rev-vdW-DF2 run on Al(acac)(CH3)2* → Al(acac)(CH3)* + CH3* on Ni(111), acac: acetylacetonate (remark: DFT didn't follow the whole path) finished: Al-C distance in the transition state (breaking bond) = 2.11 Å, magnitude of the transition state's imaginary frequency (rigid slab) = 95 cm-1, net Bader charge on the adsorbate in the transition state = -0.42 e, zero-point correction to the forward barrier = -0.01 eV
r2SCAN run on N on O's site with added H near the interface of amorphous Al2O3 on amorphous InGa3Zn2O8, 6.3 Å into the amorphous InGa3Zn2O8 from interface 1 (remark: one site in one model; includes a wider rearrangement of the stack; an unsure charge correction; the passivant doesn't stay bonded at the defect; not checked against measurements) finished: binding energy (positive if bound) relative to a free H atom (charge +5 before and after) = 3.82 eV, binding energy (positive if bound) relative to a free H atom (charge +4 before and after) = 3.06 eV, binding energy (positive if bound) relative to a free H atom (Fermi level at the VBM of amorphous InGa3Zn2O8) = 4.44 eV, binding energy (positive if bound) relative to a free H atom (Fermi level at mid-gap of amorphous InGa3Zn2O8) = 3.82 eV
HSE06 on r2SCAN+rVV10 geometries run on tetragonal (P42/nmc) Hf0.5Zr0.5O2 with Er on 6.25% of the cation sites and compensating vacancies on 1.56% of the O sites, clamped to the polar phase's (111) plane at +2% biaxial strain, in its own lowest orientation, one quasi-random Hf15Zr15Er2O63 cell (remark: not checked against measurements; the tetragonal cell is distorted, and is tetragonal only on average; 4f levels left out) finished: highest filled level relative to the polar Pca21 film's (aligned at the anions) = 0.00 eV, lowest empty level relative to the polar Pca21 film's (aligned at the anions) = 0.53 eV
r2SCAN on HSE06 geometries run on beta-carborundum, missing C atom paired with an Al dopant on a Si site, 3C polytype, charge 0, spin 1/2, about Cs symmetry, nucleus: C with 4 Si at 1.88 to 1.90 Å, 1.9 Å from the atom with the most spin (remark: in a test radical the isotropic part was over 25% off the all-electron value) finished: isotropic ¹³C hyperfine coupling a = 16.5 MHz, axial ¹³C hyperfine coupling b (A∥ = a + 2b) = 2.01 MHz
r2SCAN+rVV10 run on B/P co-doped amorphous silica (3 B and 2 P per 14 Si, Si28B6P4O75 supercell), reaction P-O + CH3OH → P-OCH3 + H-O of one molecule with one P-O bond, at one P–O bond, 1.56 Å long, picked to give a low transition state, the attacked P bound to 4 O and the leaving O bound to 1 P and 1 Si at 147° to the bond, taken at the TS (remark: the glass is a bond-switching model; the highest of 2 saddles; the H passes by way of another atom; a higher saddle may lie on the way) finished: Bader charge of the attacked P = 3.74 e, Bader charge of the leaving O = -1.60 e, Bader charge of the molecule's O = -1.23 e, Bader charge of the transferred H = 0.64 e
RPBE ΔSCF on r2SCAN+rVV10 geometries run on bare Ru(0001) surface, C atom (in C5H16NSi2; bonded to 3 H and Si; one of 5 alike) of reacted SiMe3(NHSiMe3) (split into C5H16NSi2 (on Ru) and CH3 (on Ru)), coverage 0.99 × 10¹⁴ cm⁻² (remark: not checked against measurements; other products may be lower) finished: core-level C 1s binding-energy shift (relative to C bonded to 3 H and Si in gaseous SiMe3(NHSiMe3), after adding the adsorbate-free surface's work function) = -0.69 eV
ωB97M-V/SMD//B3LYP-D4 run on aqueous cleavage of the Ge-Ge bond of GeH3-GeH3 (a cluster model of germanium) by water (helped by H3PO4), 3 extra explicit H2O, [etchant] = 1 M, direct route, no adduct (remark: this method missed its lab check; ωB97M-V's barriers for Ge and SiGe are far above those from measured etch rates) finished: gas-phase electronic part of the Gibbs energy barrier at 25 °C = 122.8 kJ/mol, continuum solvation part of the Gibbs energy barrier at 25 °C = 7.9 kJ/mol, zero-point part of the Gibbs energy barrier at 25 °C = -3.9 kJ/mol, thermal enthalpy part of the Gibbs energy barrier at 25 °C = -0.3 kJ/mol, entropic (-TΔS) part of the Gibbs energy barrier at 25 °C = 50.6 kJ/mol
r2SCAN run on a Ga vacancy near the interface of pseudomorphic Al0.25Ga0.75N on GaN(0001), 4.2 Å into the Al0.25Ga0.75N from interface 1, the Ga face, (0001), of GaN against Al0.25Ga0.75N, at a site bonded to 4 N (remark: one site in one model; the same calculation in HSE06 missed its lab check) finished: effective correlation energy U (charge -1) = 0.37 eV, effective correlation energy U (charge -2) = 0.38 eV
r2SCAN run on underdense amorphous InGaZnO4 of density 5.24 g/cm³, O atom (bonded to 1 In and 2 Ga; 3.53 Å from the defect) at an O vacancy with one H 3.9 Å away (charge -1; as H on metal; the missing O was bonded to 2 In and 1 Ga; the metals nearest to the vacant site are In at 1.6 Å, In at 2.0 Å, In at 2.9 Å, In at 3.5 Å and Ga at 3.5 Å) (remark: such values missed their lab check; a learned potential made the glass; metals trap two of the electrons, and in HSE06 such forms are almost never as stable as charge +1; the sign means little, as η is near 1) finished: quadrupole coupling C_Q of ¹⁷O = 4.81 MHz, field-gradient asymmetry η = 0.97
DD-r2SCAN run on monoclinic zirconium(IV) oxide in P21/c, monoclinic, Se dopant on an O site, 4-fold Zr-coordinated O site, mean distance 2.21 Å, total magnetic moment 0 μB for q = +4 and 1 μB for q = +3, metastable configuration for q = +3 (remark: it has rearranged away from the named sites; one charge is never the lowest (negative U); the host also self-traps holes; such values missed their lab check) finished: vertical emission energy if radiative (hole capture at charge +3) = 0.89 eV, vertical photoionization energy (hole release from charge +4) = 5.02 eV
r2SCAN run on amorphous GaZnO_x (Ga/Zn = 2/1), O atom (bonded to 3 Ga at 1.88 to 1.91 Å), melt-quench model no. 8, without defects (remark: such values missed their lab check; a learned potential made the glass) finished: quadrupole coupling C_Q of ¹⁷O = 5.30 MHz, field-gradient asymmetry η = 0.43
PBEsol on HSE06 geometries run on hafnium zirconate in Pc, monoclinic, F dopant on an O site paired with an Al dopant on a Hf site, polar orthorhombic phase, Hf and Zr in alternate (001) planes, charge +1, spin 1/2, on the O site with 2 Hf and 1 Zr at a mean 2.11 Å, about C1 symmetry, nucleus: Hf with 7 O at 2.01 to 2.46 Å, 2.46 Å from the atom with the most spin (remark: a lower, rearranged state exists; the isotropic part lacks core polarization) finished: isotropic ¹⁷⁷Hf hyperfine coupling a = -8.93 MHz, axial ¹⁷⁷Hf hyperfine coupling b (A∥ = a + 2b) = -0.51 MHz